First-principles data

FeCo4Pd [P3m1]; HSE; net magnetization: 1.91 μB/atom
L12 VPd3, (111)-plane biaxial strain: +1.6%; WC (remark: not the ground state); net magnetization: 0.31 μB/atom
O [P42/mnm, no. 136], 1.5 GPa; r2SCAN+D3(BJ)-ATM; net magnetization: 1.00 μB/atom
Na2Rh [Fm-3m, no. 225], 4 GPa; GGA-PBEsol; net magnetization: 0.00 μB/atom